Bi2S2IBr (Pmm2) by r2SCAN+rVV10 -> formation enthalpy -0.52 eV per atom
cubic IrRhLu2 (Fm-3m, no. 225) by DFT (LDA) -> net magnetization 0.00 μB/atom
hexagonal KGe3TaO9 (P-6c2, no. 188), gap: G0W0 by G0W0 from r2SCAN -> computed minimum direct G0W0 band gap without excitonic effects 6.76 eV
orthorhombic TiSCl (Pmmn, no. 59) by HSE06+D3 -> computed energy band gap 1.29 eV
orthorhombic LaB2N3 (Cmc2_1, no. 36) by hybrid DFT (HSE06) -> computed smallest valence-to-conduction band separation at the same k-point 2.94 eV
cubic SnNb6Sb (Pm-3, no. 200) by DFT (r2SCAN) -> net magnetization 0.00 μB/atom
rhombohedral Li5Ge2 (R-3m, no. 166) by DFT-PBEsol -> ω_log 19.3 meV, electron–phonon coupling constant times mean square phonon energy 200 meV²
orthorhombic SrCsAs (Pnma, no. 62) by r2SCAN+rVV10 -> mass density 4.44 g cm⁻³, signed distance to the hull of all other phases (positive above) 10 meV per atom, atomization energy per atom 2.94 eV per atom